DFT results

nitrided SiO<sub>2</sub>/Si(110), O atom (bonded to 2 Si at 1.62 Å with an angle of 152°; 5.4 Å into the amorphous SiO2 from the interface) in a stack; HSE06 (remark: one small model of the interface); intrinsic-atomic-orbital (IAO) charge of O (ground state) -0.91 e
amorphous HfO<sub>2</sub> on an amorphous SiO<sub>2</sub> substrate, O atom (bonded to 3 Hf at 2.03 to 2.11 Å; 5.2 Å into the amorphous HfO2 from the interface) in a stack; HSE06 (remark: one small model of the interface); intrinsic-atomic-orbital (IAO) charge of O (ground state) -0.76 e
amorphous Al<sub>2</sub>O<sub>3</sub> on an amorphous InGaZn<sub>4</sub>O<sub>7</sub> substrate, O atom (bonded to 1 H at 0.96 Å, 2 Zn at 1.96 to 2.09 Å and 1 In at 2.22 Å; bonded to the added H; 2.9 Å into the amorphous InGaZn4O7 from the interface) at Si on Zn's site with added H (charge +3; 2.3 Å into the amorphous InGaZn4O7 from the interface) in a stack; HSE06 (remark: one small model of the interface; includes a wider rearrangement of the stack); intrinsic-atomic-orbital (IAO) charge of O (ground state) -0.97 e
amorphous HfO<sub>2</sub> on an amorphous InGaZnO<sub>4</sub> substrate, O atom (bonded to 1 Ga at 1.86 Å and 2 Hf at 2.02 to 2.13 Å; 0.7 Å into the amorphous HfO2 from the interface) in a stack; HSE06 (remark: one small model of the interface); intrinsic-atomic-orbital (IAO) charge of O (ground state) -0.77 e
amorphous Al2O3 on amorphous InGa3Zn2O8, O atom (bonded to 2 Ga at 1.84 to 1.88 Å and 1 Zn at 1.98 Å; 3.9 Å into the amorphous InGa3Zn2O8 from the interface) in a stack; HSE06 (remark: one small model of the interface); intrinsic-atomic-orbital (IAO) charge of O (ground state) -0.93 e
Si(001)/SiO<sub>2</sub>/HfO<sub>2</sub> stack, O atom (bonded to 2 Si at 1.61 to 1.64 Å with an angle of 147°; 2.6 Å into the amorphous SiO2 from the Si/SiO2 interface at the channel's lower face) in a stack; HSE06 (remark: one small model of the interface); intrinsic-atomic-orbital (IAO) charge of O (ground state) -0.92 e
amorphous HfO2 on amorphous InGa3Zn2O8, O atom (bonded to 1 Zn at 2.14 Å, 2 Hf at 2.17 to 2.33 Å and 1 In at 2.25 Å; 0.7 Å into the amorphous InGa3Zn2O8 from the interface) in a stack; HSE06 (remark: one small model of the interface); intrinsic-atomic-orbital (IAO) charge of O (ground state) -0.99 e
Si(001)/SiO<sub>2</sub>/ZrO<sub>2</sub> stack, O atom (bonded to 1 Si at 1.57 Å and 1 Zr at 2.01 Å with an angle of 125°; 0.2 Å into the amorphous ZrO2 from the SiO2/ZrO2 interface nearest the channel's upper face) in a stack; HSE06 (remark: one small model of the interface); intrinsic-atomic-orbital (IAO) charge of O (ground state) -0.86 e
SiO<sub>2</sub> on (11-20) 4H-SiC, O atom (bonded to 2 Si at 1.63 to 1.64 Å with an angle of 125°; 2.8 Å from the defect's centre; 0.6 Å into the amorphous SiO2 from the interface) at a C dangling bond (backed by three Si) with added F (charge 0; 0.2 Å into the 4H-SiC from the interface) in a stack; HSE06 (remark: one small model of the interface); intrinsic-atomic-orbital (IAO) charge of O (ground state) -0.88 e
amorphous HfO<sub>2</sub> on an amorphous Al<sub>2</sub>O<sub>3</sub> substrate, O atom (bonded to 2 Al at 1.85 to 2.04 Å and 1 Hf at 2.19 Å; 2.3 Å from the defect's centre; 1.2 Å into the amorphous Al2O3 from the interface) at an O vacancy (charge +2; 0.5 Å into the amorphous Al2O3 from the interface) in a stack; HSE06 (remark: one small model of the interface; includes a wider rearrangement of the stack); intrinsic-atomic-orbital (IAO) charge of O (ground state) -0.84 e
amorphous ZrO2 on amorphous Al2O3, O atom (bonded to 1 H at 0.98 Å and 2 Al at 1.77 to 1.92 Å; bonded to the added H; 2.6 Å into the amorphous Al2O3 from the interface) at interstitial H (charge +1; 1.6 Å into the amorphous Al2O3 from the interface) in a stack; HSE06 (remark: one small model of the interface); intrinsic-atomic-orbital (IAO) charge of O (ground state) -0.77 e
SiO<sub>2</sub> on (001)-oriented Si<sub>0.75</sub>Ge<sub>0.25</sub> strained to match the silicon lattice, O atom (bonded to 1 H at 0.97 Å and 2 Si at 1.73 to 1.89 Å; bonded to the added H; 0.9 Å into the amorphous SiO2 from the interface) at interstitial H (charge +1; 1.4 Å into the amorphous SiO2 from the interface) in a stack; HSE06 (remark: one small model of the interface; the alloy is an ordered stand-in); intrinsic-atomic-orbital (IAO) charge of O (ground state) -0.73 e
amorphous HfO2 on monolayer MoS2, O atom (bonded to 1 O at 1.46 Å and 3 Hf at 2.21 to 2.38 Å; 1.5 Å from the defect's centre; 2.7 Å into the amorphous HfO2 from the interface) at an O dangling bond (backed by two Hf) (charge +1; 1.8 Å into the amorphous HfO2 from the interface) in a stack; HSE06 on HSE06+D3(BJ) geometries (remark: one small model of the interface); intrinsic-atomic-orbital (IAO) charge of O (ground state) -0.44 e
amorphous HfO<sub>2</sub> on an amorphous In<sub>3</sub>GaZn<sub>2</sub>O<sub>8</sub> substrate, O atom (bonded to 2 Zn at 1.95 to 2.04 Å and 2 In at 2.11 to 2.18 Å; 3.5 Å into the amorphous In3GaZn2O8 from the interface) in a stack; HSE06 (remark: one small model of the interface); intrinsic-atomic-orbital (IAO) charge of O (ground state) -1.05 e
o-Hf<sub>0.5</sub>Zr<sub>0.5</sub>O<sub>2</sub>(100) on a-SiO<sub>2</sub>, O atom (bonded to 2 Si at 1.61 Å with an angle of 132°; 6.1 Å into the amorphous SiO2 from the interface) in a stack; HSE06 (remark: one small model of the interface; the alloy is an ordered stand-in); intrinsic-atomic-orbital (IAO) charge of O (ground state) -0.93 e
amorphous SiO2 on amorphous InGaZnO4 (model 2), O atom (bonded to 1 H at 0.99 Å, 1 Zn at 1.94 Å and 2 In at 2.15 to 2.35 Å; bonded to the added H; 4.8 Å into the amorphous InGaZnO4 from the interface) at Mg on Ga's site with added H (charge 0; 4.3 Å into the amorphous InGaZnO4 from the interface) in a stack; HSE06 (remark: one small model of the interface); intrinsic-atomic-orbital (IAO) charge of O (ground state) -0.83 e
amorphous Al<sub>2</sub>O<sub>3</sub> on an amorphous SiO<sub>2</sub> substrate, O atom (bonded to 1 Si at 1.65 Å and 2 Al at 1.89 to 1.93 Å; 0.8 Å into the amorphous SiO2 from the interface) in a stack; HSE06 (remark: one small model of the interface); intrinsic-atomic-orbital (IAO) charge of O (ground state) -0.89 e